According to HSE06 + one-dimensional multiphonon theory, a nearest-neighbor Va_Hf–W_Hf pair in monoclinic hafnium(IV) oxide in #14 (net spin 0 μB at charge -2 and 1 μB at charge -3) (remark: such values missed their lab check badly, and real capture can be far faster) has a direct multiphonon capture cross-section at 300 K (electron capture at charge -2) of 4.9e-21 cm², a direct multiphonon capture cross-section at 150 K (electron capture at charge -2) of 1.7e-22 cm², a direct multiphonon capture cross-section at 450 K (electron capture at charge -2) of 3.5e-20 cm², a direct multiphonon capture coefficient at 300 K (electron capture at charge -2) of 4.6e-14 cm³/s and an activation energy of the capture cross-section near 300 K (electron capture at charge -2) of 0.13 eV.
According to r2SCAN+rVV10//rev-vdW-DF2, cyclo[CCCHCHCH] adsorbed on Al-terminated D023-ZrAl3(110) (remark: the same calculation in rev-vdW-DF2 missed its lab check) has a formation energy (against CH4(g) and H2(g)) of 6.51 eV.